DFT (r2SCAN) predicts that a neutral vacant Cr site (VCr) in Cr2RhN (P-6m2) (36-atom supercell) has a density of electronic states g(E) within roughly 0.4 eV on either side of the Fermi level of 0.923 states/eV per atom.
DFT-PBEsol gives a neutral Al vacancy in Mg3AlB8 (P6/mmm) (48-atom cell) a density of electronic states g(E) within roughly 0.4 eV on either side of the Fermi level of 0.223 states/eV per atom.
DFT (LDA) predicts that neutral Ni on the Hf site (NiHf) (15-fold site) in Hf5IrNi2 (Fmmm) (32-atom supercell) has a density of electronic states g(E) within roughly 0.4 eV on either side of the Fermi level of 0.967 states/eV per atom.
r²SCAN+rVV10 predicts that a neutral Ru vacancy (next to 9 Al, 1 Ni and 4 Ru) in Ru2NiAgAl6 (Amm2) (30-atom cell) has a density of electronic states g(E) within roughly 0.4 eV on either side of the Fermi level of 0.255 states/eV per atom.
DFT-PBEsol predicts that Pd incorporated on the Co sublattice (PdCo) (site 1 of 5) in FeCo4 (P-6m2) (12.5% Pd doping) has a density of electronic states g(E) within roughly 0.4 eV on either side of the Fermi level of 1.194 states/eV per atom, an electron spin polarization in an energy window around E_F of -34.45 %, a net spin magnetic moment per cell of 16.35 μ_B and a max. atomic spin moment m_s of 2.586 μ_B.
DFT (r2SCAN) predicts that Ca5Au2Sn (Fmmm) has a density of electronic states g(E) within roughly 0.4 eV on either side of the Fermi level of 0.593 states/eV per atom.
hybrid DFT (HSE06) gives Au9Ga2Bi (P6/mmm) a density of electronic states g(E) within roughly 0.4 eV on either side of the Fermi level of 0.243 states/eV per atom.
hybrid DFT (HSE06) gives W incorporated on the Sn sublattice (WSn) in D019 Fe3Sn (P63/mmc) (sublattice concentration 1/6) a density of electronic states g(E) within roughly 0.4 eV on either side of the Fermi level of 0.387 states/eV per atom, an electron spin polarization in an energy window around E_F of -28.97 %, a net spin magnetic moment per cell of 52.01 μ_B and a max. atomic spin moment m_s of 3.147 μ_B.
DFT (r2SCAN) gives a neutral Al vacancy in Rh2CoAl4 (P4/mmm) (28-atom cell) a density of electronic states g(E) within roughly 0.4 eV on either side of the Fermi level of 0.367 states/eV per atom.
sX-LDA gives a neutral Al-on-Nb antisite in TaNbCu3Al3 (P4mm) (32-atom cell) a density of electronic states g(E) within roughly 0.4 eV on either side of the Fermi level of 0.396 states/eV per atom.
DFT (LDA) gives Ni substituting for Pt in A15 Nb3Pt (Pm-3n) (25% Ni) (remark: doubtful: the average over energy may be far from the value at the Fermi level itself, and can even change the other way) a density of electronic states g(E) within roughly 0.4 eV on either side of the Fermi level of 1.088 states/eV per atom.
hybrid DFT (HSE06) predicts that As incorporated on the W sublattice (AsW) in δ-tungsten mononitride (sublattice concentration 1/18) (remark: doubtful: this method may have relaxed the cell to another structure than the given one) has a density of electronic states g(E) within roughly 0.4 eV on either side of the Fermi level of 0.323 states/eV per atom.
DFT (r2SCAN) gives a neutral Ru-on-Al antisite (14-fold site) in RuRh2Al3 (P4/mmm) (24-atom cell) a density of electronic states g(E) within roughly 0.4 eV on either side of the Fermi level of 0.405 states/eV per atom.
r²SCAN+SOC gives Ge incorporated on the Pd sublattice (GePd) in Pd2B (Pnnm) (sublattice concentration 1/16) a density of electronic states g(E) within roughly 0.4 eV on either side of the Fermi level of 0.246 states/eV per atom.
rVV10 predicts that Sb incorporated on the Se sublattice (SbSe) (site 2 of 2) in PtSeTe (C2/m) (sublattice concentration 1/12) has a density of electronic states g(E) within roughly 0.4 eV on either side of the Fermi level of 0.355 states/eV per atom.
hybrid DFT (HSE06) gives neutral Pd on the Au site (PdAu) in Pd2AuAg2In2 (C2/m) (28-atom supercell) a density of electronic states g(E) within roughly 0.4 eV on either side of the Fermi level of 0.270 states/eV per atom.
MVS gives Be substituting for Si in Ta2Si (I4/mcm) (6.25% Be) a density of electronic states g(E) within roughly 0.4 eV on either side of the Fermi level of 0.481 states/eV per atom.
DFT-PBEsol predicts that P incorporated on the N sublattice (PN) (site 4 of 5) in Ti6Cr2C3N5 (P1) (sublattice concentration 1/10) has a density of electronic states g(E) within roughly 0.4 eV on either side of the Fermi level of 0.368 states/eV per atom, an electron spin polarization in an energy window around E_F of -0.94 %, a net spin magnetic moment per cell of 7.048 μ_B and a max. atomic spin moment m_s of 1.800 μ_B.
DFT (r2SCAN) predicts that Au2Cu2Sn (P4/mbm) has a density of electronic states g(E) within roughly 0.4 eV on either side of the Fermi level of 0.255 states/eV per atom.
r²SCAN+SOC predicts that a neutral vacant Rh site (VRh) (site 1 of 3) in Sr2Rh4GeSb3 (P-4m2) (30-atom supercell) has a density of electronic states g(E) within roughly 0.4 eV on either side of the Fermi level of 0.576 states/eV per atom.
DFT-PBEsol predicts that Zr2TeSe3 (Cm) has a density of electronic states g(E) within roughly 0.4 eV on either side of the Fermi level of 0.339 states/eV per atom, a G_Hill of 36.42 GPa, a Young's modulus E in the Hill approximation of 95.17 GPa, a max. Γ phonon freq. (computed cell) of 241.4 cm-1, a mixing energy relative to ZrTe2 and ZrSe2 in the C2/m structure of 47.08 meV per atom and a ν (Hill average) of 0.307.
HISS predicts that LaFe2PN (Cmcm) has a density of electronic states g(E) within roughly 0.4 eV on either side of the Fermi level of 0.339 states/eV per atom.
hybrid DFT (HSE06) predicts that Ba2Al (I4/mmm) has a density of electronic states g(E) within roughly 0.4 eV on either side of the Fermi level of 0.725 states/eV per atom.
DFT (r2SCAN) gives W incorporated on the Mo sublattice (W_Mo) in vanadyl molybdate (VMoO5) (P4/n) (sublattice concentration 1/4) a density of electronic states g(E) within roughly 0.4 eV on either side of the Fermi level of 0.025 states/eV per atom, an electron spin polarization in an energy window around E_F of 54.95 % and a max. atomic spin moment m_s of 0.725 μ_B.
AM05 predicts that D024 TiPd3 (remark: doubtful: the average over energy may be far from the value at the Fermi level itself, and can even change the other way) has a density of electronic states g(E) within roughly 0.4 eV on either side of the Fermi level of 0.481 states/eV per atom.
hybrid DFT (HSE06) gives Sc9Al3O2 (P-3m1) a density of electronic states g(E) within roughly 0.4 eV on either side of the Fermi level of 0.734 states/eV per atom.
r²SCAN+rVV10 gives Li incorporated on the Au sublattice (LiAu) in LaAuCuGa2 (Cmme) (sublattice concentration 1/6) a density of electronic states g(E) within roughly 0.4 eV on either side of the Fermi level of 0.522 states/eV per atom.
EV93 predicts that a neutral vacant Au site (VAu) (next to 8 Au, 1 Hf and 3 In) in HfAu6In (C2/m) (32-atom supercell) has a density of electronic states g(E) within roughly 0.4 eV on either side of the Fermi level of 0.274 states/eV per atom.
DFT-PBEsol predicts that a neutral vacant Mg site (VMg) in Mg2NiIn8 (P4/mmm) (33-atom supercell) has a density of electronic states g(E) within roughly 0.4 eV on either side of the Fermi level of 0.416 states/eV per atom.
DFT (r2SCAN) gives Sb incorporated on the Sn sublattice (SbSn) in ScFe2SnO6 (R3) (sublattice concentration 1/4) (remark: doubtful) a density of electronic states g(E) within roughly 0.4 eV on either side of the Fermi level of 0.336 states/eV per atom and a net spin magnetic moment per cell of 0.110 μ_B.
DFT-PBEsol predicts that HfTaFe2Ga10 (I4/mmm) has a density of electronic states g(E) within roughly 0.4 eV on either side of the Fermi level of 0.445 states/eV per atom and a mixing energy relative to TaFeGa5 and HfFeGa5 in the P4/mmm structure of -0.760 meV per atom.
hybrid DFT (HSE06) predicts that a neutral vacant La site (VLa) (site 2 of 5) in La14YAl (P4/mmm) (32-atom supercell) has a density of electronic states g(E) within roughly 0.4 eV on either side of the Fermi level of 1.233 states/eV per atom.